Computed values

Zn2SSe (space group Cm), +0.5% biaxial strain in the (100) plane; GGA-PBEsol; mean electron mass: 0.13 m_e
Sc2Cl3Br3 (space group Pm); GGA-PBEsol (remark: doubtful); mean electron mass: 1.28 m_e